## amorphous InGaZnO₄ with a low mass density of 5.53 g cm⁻³, Ga atom (bonded to 4 O; 2.64 Å from the defect) at interstitial H (charge -1; as H on metal; nearest metals Ga at 1.6 Å, In at 2.5 Å, In at 2.5 Å, Zn at 2.6 Å and Ga at 2.6 Å)
HSE06 on r2SCAN geometries results
remark: such values missed their lab check; a learned potential made the glass; usually not the lowest form at this charge
⁷¹Ga quadrupole coupling constant (C_Q): 19.9 MHz